When Cs2PbSnCl6 [P4/mmm] (+0.75% shear strain between [110] and [001]) is calculated with vdW-DF-cx, the hole mass (harmonic mean over directions) is 0.154 m_e.
We ran PBEsol on monoclinic ScCu2InO4 [C2/m] (+3% axial strain along [001] at fixed cross-section) (remark: doubtful) and found that its hole mass (harmonic mean over directions) is 3.893 m_e.
When orthorhombic Ge2N2O [Imm2] (uniaxial strain ε = -3% along [010]) is calculated with PBE+D3 (remark: doubtful), the hole mass (harmonic mean over directions) is 1.422 m_e.
When GaAlN2 [P3m1] (+4.5% biaxial strain in the (0001) plane) is calculated with PBEsol, the hole mass (harmonic mean over directions) is 0.531 m_e, the energy relative to the unstrained cell is 54.80 meV/atom and the mean in-plane stress, positive in tension is 16.67 GPa.
We ran PBE on monoclinic ordered LiTa0.5Nb0.5O3 [C2/c] and found that its hole mass (harmonic mean over directions) is 1.633 m_e and its energy relative to the C2 order is -0.247 meV/atom.
When rhombohedral Sc2FeBiO6 [R3] is calculated with PBEsol, the hole mass (harmonic mean over directions) is 2.668 m_e and the largest spin moment on one atom is 3.938 μB.
We ran PBE+D3(BJ) on trigonal ordered W0.5Mo0.5Se1.25Te0.75 [P3m1] (remark: doubtful: the gap is so narrow that the bands may be inverted) and found that its hole mass (harmonic mean over directions) is 1.178 m_e.
When monoclinic ordered In0.5Ga0.5N [Cm] (uniaxial strain ε = -3% along [001]) is calculated with PBEsol, the hole mass (harmonic mean over directions) is 0.182 m_e, the energy relative to the unstrained cell is 7.731 meV/atom and the uniaxial stress, positive in tension is -5.975 GPa.
We ran PBEsol on ScAl5WO12 [P1] (remark: doubtful) and found that its hole mass (harmonic mean over directions) is 1.411 m_e.
We ran rSCAN on monoclinic ordered Hf0.5Ti0.5O2 [Pc] and found that its hole mass (harmonic mean over directions) is 1.293 m_e.
When tetragonal Li6NBr3 [I4/m] is calculated with PBEsol+D3(BJ), the hole mass (harmonic mean over directions) is 1.954 m_e.
When monoclinic Ga5AlP5As [Cm] is calculated with PBE, the hole mass (harmonic mean over directions) is 0.207 m_e.
We ran r2SCAN on trigonal ordered AlAs0.5Sb0.5 [P3m1] and found that its hole mass (harmonic mean over directions) is 0.261 m_e.
When orthorhombic ClF3 [Cmc21] is calculated with rev-vdW-DF2, the hole mass (harmonic mean over directions) is 3.895 m_e.
We ran PBE on tetragonal InGaO3 [I4/mcm] (remark: doubtful) and found that its hole mass (harmonic mean over directions) is 2.274 m_e.
When WMoS2Se2 [P3m1] is calculated with GLLB-SC, the hole mass (harmonic mean over directions) is 0.778 m_e.
When trigonal Al3P2As [P3m1] is calculated with WC, the hole mass (harmonic mean over directions) is 0.312 m_e.
We ran LDA on rhombohedral ordered Ge0.4Si0.6 [R3m] (biaxially strained by +3% in the (0001) plane, cell otherwise fixed) (remark: doubtful: the gap is so narrow that the bands may be inverted) and found that its hole mass (harmonic mean over directions) is 0.128 m_e.
When CaMgF4 [Cmc21] (at 8 GPa) is calculated with PBE (remark: doubtful), the hole mass (harmonic mean over directions) is 2.916 m_e.
When rhombohedral ordered AgTa0.5Nb0.5O3 [R3] is calculated with PBEsol, the hole mass (harmonic mean over directions) is 1.721 m_e.
When monoclinic In5AlP6 [Pm] is calculated with LDA, the hole mass (harmonic mean over directions) is 0.116 m_e.
When monoclinic ordered Cd0.75Zn0.25Se [Pm] (uniaxial strain ε = +1.6% along [100]) is calculated with PBEsol, the hole mass (harmonic mean over directions) is 0.179 m_e, the energy relative to the unstrained cell is 1.314 meV/atom and the uniaxial stress, positive in tension is 1.094 GPa.
We ran vdW-DF-cx on orthorhombic ordered Sn0.5Ge0.5O [Cmc21] and found that its hole mass (harmonic mean over directions) is 1.074 m_e.
We ran PBE on an isolated sheet of MoSeTe (isotropic in-plane strain of +3.6%) and found that its hole mass (harmonic mean over directions) is 2.426 m_e, its energy relative to the unstrained cell is 30.08 meV/atom and its mean in-plane stress, positive in tension is 3.631 N/m.
We ran PBE on orthorhombic Rb2Pd3Te4 [Fddd] (+3% axial strain along [100] at fixed cross-section) and found that its hole mass (harmonic mean over directions) is 0.791 m_e, its energy relative to the unstrained cell is 2.765 meV/atom and its uniaxial stress, positive in tension is 0.900 GPa.
We ran PBE on orthorhombic Cs4HFBr2 [Cmmm] (-3.6% (010) biaxial strain) (remark: doubtful) and found that its hole mass (harmonic mean over directions) is 5.660 m_e.
As measured, unstrained InAs (F-43m) has a hole mass of 0.4 m_e. We ran LDA on hexagonal InAs [P63mc] (in the InP lattice) (remark: doubtful: the gap is so narrow that the bands may be inverted) and found that its hole mass (harmonic mean over directions) is 0.047 m_e.
We ran PBE on hexagonal ordered Mo0.75W0.25S2 [P-6m2] and found that its hole mass (harmonic mean over directions) is 0.720 m_e.
We ran revPBE on monoclinic Ti3GeO8 [P2] (in the Sn3GeO8 lattice) and found that its hole mass (harmonic mean over directions) is 1.994 m_e.
We ran PBEsol on rhombohedral ordered Mg0.4Cd0.4Hg0.2Te [R3m] and found that its hole mass (harmonic mean over directions) is 0.142 m_e.
We ran PBE+D3 on trigonal In5GaP6 [P3m1] and found that its hole mass (harmonic mean over directions) is 0.120 m_e.
When monoclinic ordered Sn0.5Ge0.5S0.25Se0.75 [Pm] (sheared by +0.75% between the [001] and [100] axes) is calculated with r2SCAN+rVV10, the hole mass (harmonic mean over directions) is 0.428 m_e, the energy relative to the unstrained cell is 0.093 meV/atom and the shear stress is 0.155 GPa.